We ran r2SCAN+rVV10 on RbScSe4 (P4/nbm) and found that its volume per atom is 25.8 A^3/atom.